Am2Cs2O7Ra [I4/mmm] | r²SCAN | main component V_zz of the EFG tensor at Cs 2.45 ×10²¹ V/m² | EFG asymmetry parameter η at the Cs site 0.00 | abs(C_Q) for Cs 0.203 MHz | Cs NQR frequency ν_NQR (highest line) 0.044 MHz | main component V_zz of the EFG tensor at Ra -6.10 ×10²¹ V/m² | EFG asymmetry parameter η at the Ra site 0.00
SbOF3 [P-1] | r²SCAN+rVV10 | density-of-states mass m_d* for holes 11 m0 | N_v at 300 K 9.7e+20 per cm³ | energy separation ΔE to the next valence band 0.01 eV
ErN2PaSe [I4mm] | r²SCAN | 5d-projected electron count per Er site in the occupied bands 1.6 | centroid of the occupied Er 5d PDOS (E_VBM = 0) -2.64 eV | 6d-projected electron count per Pa site in the occupied bands 2.2 | centroid of the occupied Pa 6d PDOS (E_VBM = 0) -3.45 eV | 5f-projected electron count per Pa site in the occupied bands 1.6 | centroid of the occupied Pa 5f PDOS (E_VBM = 0) -1.65 eV
Al2PdSc3 [P4/mmm] | r²SCAN | shear modulus 44.8 GPa | tensile modulus 116 GPa | Poisson's ratio ν 0.29 | theoretical density 4.35 g/cm^3 | bulk modulus −V(∂P/∂V) 91.7 GPa | universal anisotropy factor A_U 1.7